With r2SCAN, we obtain for IrCoPtAl (space group P4mm) a near-Fermi-level density of states (DOS, window half-width ≈ 0.4 eV) of 0.570 states/eV per atom, a spin polarization P close to the Fermi level of -45.56 % and a highest spin moment of any atom of 2.183 Bohr magnetons.
Calculations on Sc3ZnAl2 (space group P4/mmm) with OFR2 yield a near-Fermi-level density of states (DOS, window half-width ≈ 0.4 eV) of 0.551 states/eV per atom.